Simulation summary

compound & symmetry & case & theory & remark & result \\
\hline
CoNi₂PdSi₄ & Pm & platinum substitutional on nickel (Pt_Ni) (6-fold site), Pt doping level: 12.5% & DFT (r2SCAN) & - & DOS within ~0.4 eV of EF 0.263 states/eV per atom \\
Cr₃N₇Ti₄ & I4mm & lead substitutional on titanium (Pb_Ti) (site 2 of 4), Pb doping level: 12.5% & DFT-PBEsol & not the ground state & DOS within ~0.4 eV of EF 0.565 states/eV per atom; spin polarization near the Fermi level 35.71 %; total spin moment ms of the cell 13.9 Bohr magnetons; largest on-site spin moment 2.079 Bohr magnetons \\
Ag₇AuBi₂In₄Sb₂ & Cm & - & DFT-PBEsol & - & DOS within ~0.4 eV of EF 0.362 states/eV per atom \\
Mg2Ir2Si & C2/m & Au substituting for Ir, 1 in 12 & DFT-PBEsol & - & DOS within ~0.4 eV of EF 0.372 states/eV per atom \\
As₂BiLa₄ & P2₁/m & lead substitutional on arsenic (Pb_As), 1 out of 8 & HISS & - & DOS within ~0.4 eV of EF 0.598 states/eV per atom \\
AlCoPtTi & I4̄m2 & neutral vacancy on the platinum sublattice (V_Pt), calculated in a cell of 32 atoms & AM05 & - & DOS within ~0.4 eV of EF 0.500 states/eV per atom \\
C₅Ta₂Zr₃ & C2/m & tungsten substitutional on tantalum (W_Ta), 1 out of 6 & hybrid DFT (HSE06) & - & DOS within ~0.4 eV of EF 0.226 states/eV per atom \\
TaW₄Zr & P6₃mc & - & r2SCAN-L & - & DOS within ~0.4 eV of EF 0.590 states/eV per atom \\
Bi5S7 & C2/m & - & DFT-PBEsol & - & DOS within ~0.4 eV of EF 0.305 states/eV per atom \\
Ga₆Nd & P4/nbm & lutetium substitutional on neodymium (Lu_Nd), 1 out of 4 & TASK & - & DOS within ~0.4 eV of EF 0.472 states/eV per atom; spin polarization near the Fermi level 57.59 %; total spin moment ms of the cell 10.48 Bohr magnetons; largest on-site spin moment 3.250 Bohr magnetons \\
Pt₂Ta₅V & P4̄m2 & nickel substitutional on platinum (Ni_Pt), 1 out of 8 & DFT-PBEsol & - & DOS within ~0.4 eV of EF 1.035 states/eV per atom; spin polarization near the Fermi level 3.96 %; total spin moment ms of the cell 1.929 Bohr magnetons; largest on-site spin moment 0.386 Bohr magnetons \\
NiV₂W & P4/mmm & - & HSE12 & doubtful: the cells may be in different spin or electronic states, so their differences needn't come from the stated change & DOS within ~0.4 eV of EF 0.671 states/eV per atom \\